{"formula": "reaction of Pt(NH2)3F3 with NH3 to form Pt(NH2)4F2 and HF in the gas phase", "xc": "ωB97X-D3(BJ)", "length of the new hydrogen–fluorine bond in the second reaction product [Å]": 0.93, "Mayer bond order between the newly bonded H and F atoms in the second product": 0.97}
{"formula": "gas-phase adduct of Ir(CH3O)F5 with CH3OH preceding protonolysis to Ir(CH3O)2F4 and HF", "case": "quartet", "xc": "ωB97X-D3(BJ)", "H-F bond distance (bond that forms during the reaction) [Å]": 1.06, "bond order (Mayer) of the H–F bond formed on going from reactants to products": 0.64}
{"formula": "gas-phase adduct of TaF4I with HI preceding protonolysis to TaF3I2 and HF", "case": "singlet", "xc": "ωB97X-D3(BJ)", "H-F bond distance (bond that forms during the reaction) [Å]": 2.86, "bond order (Mayer) of the H–F bond formed on going from reactants to products": 0.00}
{"formula": "gas-phase adduct of In(OH)F2 with H2O preceding protonolysis to In(OH)2F and HF", "case": "singlet", "xc": "ωB97X-D3(BJ)", "H-F bond distance (bond that forms during the reaction) [Å]": 2.50, "bond order (Mayer) of the H–F bond formed on going from reactants to products": 0.00}